DFT results

[transition-state theory on ωB97M-V//r2SCAN+rVV10] a-SiO2 with an OH site density of 4.1 sites/nm², reaction O-H* + Ru(cymene)(chd) → O-Ru(chd)(cymene·H)* (Ru(cymene)(chd) = (1,3-cyclohexadiene)(p-cymene)ruthenium) at a full inhibitor layer of (dimethylamino)trimethylsilane (bound by SiMe3(NMe2) + H* → SiC3H9* + C2H7N; 2.8 per nm²), less one molecule per cell,, surface cell area 1.45 nm², p = 10 Pa (remark: not checked against measurements; one patch of a glass that a learned potential made; the slab has a lower form; with estimated vibrations): log10 of the rate constant of the reaction from the adsorbed state in s⁻¹ (250 °C) = -12.9